Within r2SCAN meta-GGA, the point defect W<sub>Al</sub> in zincblende aluminum monophosphide (substituted fraction x = 1/27) (remark: doubtful: the moment doesn't fit the electron count, so bands are partly filled on this k-mesh) is found to have a net spin magnetization integrated over the cell of 2.75 Bohr magnetons and a largest single-site spin moment (m<sub>max</sub>) of 1.405 Bohr magnetons. In substituting for Si in petedunnite (CaZnSi2O6) [C2/c] (1 in 8) was studied in DFT (PBEsol), where its net spin magnetization integrated over the cell equals 1 Bohr magnetons and its largest single-site spin moment (m<sub>max</sub>) equals 0.265 Bohr magnetons. The point defect Cu<sub>Fe</sub> in FeNiO<sub>4</sub>Sn [Imma] (substituted fraction x = 1/4) was studied in HSE06 hybrid DFT, where its net spin magnetization integrated over the cell equals 5 Bohr magnetons and its largest single-site spin moment (m<sub>max</sub>) equals 4.102 Bohr magnetons. Within DFT-LDA, the point defect Sr<sub>Cs</sub> in Cs<sub>2</sub>PtF<sub>6</sub> (caesium hexafluoroplatinate(IV)) [P-3m1] (Sr doping level: 25%) is found to have a net spin magnetization integrated over the cell of 1 Bohr magnetons and a largest single-site spin moment (m<sub>max</sub>) of 0.647 Bohr magnetons.